| compound | space group | method | V/N [Å³ per atom] |
|---|---|---|---|
| B$_{3}$As$_{2}$Sb | No. 119 | PET-OMat-S (machine-learned potential) | 15.4 |